r²SCAN+rVV10 gives the reaction Hf(NMe2)2* + F* + HNMe2(g) → Hf(NMe2)3* + HF(g) at a top Hf atom (originally bonded to 6 F; already out on the surface, 6.3 Å from its lattice site) on surface-fluorinated monoclinic HfO$_2$($\bar{1}$11) (F coverage: 18.3 atoms/nm²) (restructured surface, 1.31 nm² supercell) (remark: not checked against measurements; includes a rearrangement of the surface; the last uptake includes an O atom's return to its site; the surface has many rebuilt forms, and lower ones may exist; the surface is metastable, as it has a lower form) a ΔE of ligand uptake of 1.46 eV.
RPBE//r²SCAN+rVV10 predicts that the reaction In* + F* + CF3COOH(g) → In(CF3COO)* + HF(g) at a top In atom (originally bonded to 6 F) on (01$\bar{1}$2) surface of InF$_3$ (1.17 nm^2 surface supercell) (remark: not checked against measurements) has a ΔE of ligand uptake of -0.28 eV.
HSE06-D3(BJ)//r²SCAN+rVV10 gives the reaction Mg* + F* + HCl(g) → MgCl* + HF(g) at a top Mg atom (originally bonded to 3 O and 3 F) on fluorinated MgO(111), with 13.1 F per nm² (1.22 nm^2 surface supercell) (remark: not checked against measurements) a ΔE of ligand uptake of 0.51 eV.
r²SCAN+rVV10 predicts that the reaction Co* + NMe3(g) → Co(NMe3)* at the added Co atom (originally bonded to 4 Cl) on CoCl$_2$(10$\bar{1}$4) carrying one additional CoCl$_2$ formula unit (1.49 nm^2 surface supercell) (remark: not checked against measurements) has a ΔE of ligand uptake of -2.15 eV.
HSE06-D3(BJ)//r²SCAN+rVV10 predicts that the reaction Y(OCH3)2* + CH3OH(g) → Y(OCH3)3* + H* (on O) at a top Y atom (originally bonded to 5 O) on clean Y$_2$O$_3$(111) surface of the bixbyite phase (1.94 nm^2 surface supercell) (remark: not checked against measurements) has a ΔE of ligand uptake of -1.97 eV.
rev-vdW-DF2//r²SCAN+rVV10 predicts that the reaction Al(CO)* + CO(g) → Al(CO)2* at a top Al atom (originally bonded to 5 F) on non-crystalline AlF$_3$ (1.39 nm^2 surface supercell) (remark: not checked against measurements; a state may be metastable; one site of one small amorphous model) has a ΔE of ligand uptake of 0.23 eV.
r²SCAN+rVV10 gives the reaction HfI3* + F* + HI(g) → HfI4* + HF(g) at the added Hf atom (originally bonded to 6 F) on HfF$_4$(100) carrying one additional HfF$_4$ formula unit (1.52 nm^2 surface supercell) (remark: not checked against measurements) a ΔE of ligand uptake of 0.81 eV.
HSE06-D3(BJ)//r²SCAN+rVV10 gives the reaction Zr* + F* + SiI4(g) → ZrI* + SiFI3(g) at a top Zr atom (originally bonded to 6 F) on amorphous ZrF4 (1.39 nm² cell) (remark: not checked against measurements; one site of one small amorphous model) a ΔE of ligand uptake of -0.14 eV.